MoO2Br2(ads) → MoO2Br(ads) + Br(ads) on Si-terminated Mo3Si(110), CH3-precovered at 7.4 nm⁻², in-plane cell area 1.35 nm²
functional: harmonic transition-state theory on r2SCAN+rVV10//rev-vdW-DF2
remark: the same calculation in rev-vdW-DF2 missed its lab check on clean surfaces' barriers; the layer has a lower arrangement that the search missed; the surface itself rearranges; the layer rearranges into a higher form than its reference, and a lower one may exist; may be too fast, as any rise to the separated fragments isn't counted
log10(reaction probability per collision from the gas) at 300 °C, site blocking by the layer ignored: -7.2

reaction Co(iPr-amd)2* → Co(CH3CH(CH2)NC(CH3)NCH(CH3)CH3)(iPr-amd)* + H* on Co/Si-terminated CoSi(100) precovered with 3.8 I per nm², 1.56 nm² cell, iPr-amd: N,N'-diisopropylacetamidinate
functional: harmonic transition-state theory on optB88-vdW//rev-vdW-DF2
remark: the same calculation in rev-vdW-DF2 missed its lab check on clean surfaces' barriers; the barrier may be too high, as the path starts above the reactants' lowest state; the search may have missed a lower arrangement of the layer; any barrier to entering the layer is left out; may be too fast, as any rise to the separated fragments isn't counted
log10(reaction probability per collision from the gas) at 300 °C, site blocking by the layer ignored: 0.0

the reaction MoO2Br2* → MoO2Br* + Br* on Mo(321) precovered with 6.3 Br per nm², 1.11 nm² cell
functional: harmonic transition-state theory on optB88-vdW//rev-vdW-DF2
remark: the same calculation in rev-vdW-DF2 missed its lab check on clean surfaces' barriers; the saddle has no imaginary mode on a rigid slab; the layer rearranges into a higher form than its reference, and a lower one may exist; may be too fast, as any rise to the separated fragments isn't counted
log10(reaction probability per collision from the gas) at 300 °C, site blocking by the layer ignored: 0.0

reaction Rh(acac)(CO)2* → Rh(CH3C(O)CHC(CH2)O)(CO)2* + H* on Rh(211) precovered with 1.7 acac per nm², 1.78 nm² cell, acac: acetylacetonate
functional: harmonic transition-state theory on r2SCAN+rVV10//rev-vdW-DF2
remark: the same calculation in rev-vdW-DF2 missed its lab check on clean surfaces' barriers; any barrier to entering the layer is left out; the slab's lower magnetic state isn't used; may be too fast, as any rise to the separated fragments isn't counted
log10(reaction probability per collision from the gas) at 300 °C, site blocking by the layer ignored: 0.0

surface reaction N2H4(ads) → 2 NH2(ads) on Ru(10-15) with NH preadsorbed at a coverage of 8.9 nm⁻², in-plane cell area 1.35 nm²
functional: harmonic transition-state theory on r2SCAN+rVV10//rev-vdW-DF2
remark: the same calculation in rev-vdW-DF2 missed its lab check on clean surfaces' barriers; the layer rearranges into a higher form than its reference, and a lower one may exist; any barrier to entering the layer is left out
log10(reaction probability per collision from the gas) at 300 °C, site blocking by the layer ignored: 0.0

formation of HCO* and OH* from HCOOH* on iridium (111) precovered with CH2CHCH2 at an areal density of 2.9 × 10¹⁴ cm⁻², in-plane cell area 1.03 nm²
functional: harmonic transition-state theory on optB88-vdW//rev-vdW-DF2
remark: the same calculation in rev-vdW-DF2 missed its lab check on clean surfaces' barriers; any barrier to entering the layer is left out
log10(reaction probability per collision from the gas) at 300 °C, site blocking by the layer ignored: -2.5

the reaction NH3* → NH2* + H* on Si-terminated TaSi2(10-12) precovered with 7.9 N per nm², 1.53 nm² cell
functional: harmonic transition-state theory on optB88-vdW//rev-vdW-DF2
remark: the same calculation in rev-vdW-DF2 missed its lab check on clean surfaces' barriers; the barrier may be too high, as the path starts above the reactants' lowest state; the surface itself rearranges; the layer rearranges into a higher form than its reference, and a lower one may exist; the search may have missed a lower arrangement of the layer; may include a further rebuilding of the surface; any barrier to entering the layer is left out
log10(reaction probability per collision from the gas) at 300 °C, site blocking by the layer ignored: -2.4

reaction Si3H8* → SiH3SiH2* + SiH3* on Si-terminated NbSi2(10-12) whose surface already holds 3.9 N(CH3)2 per nm², in-plane cell area 1.53 nm²
functional: harmonic transition-state theory on RPBE//rev-vdW-DF2
remark: the surface itself rearranges; the layer rearranges into a higher form than its reference, and a lower one may exist; any barrier to entering the layer is left out; only an estimate, as no saddle converged
log10(reaction probability per collision from the gas) at 300 °C, site blocking by the layer ignored: -28.3